Calculated properties

formula & space group & functional & remark & energy of mixing from ScInSe3 and ScAlSe3 in the Cmc21 structure [meV/atom] \\
\hline
Sc$_{2}$AlInSe$_{6}$ (scandium aluminum indium selenide) & Cm & DFT-LDA & doubtful: it includes the strain energy of another functional's geometry & 6.705 \\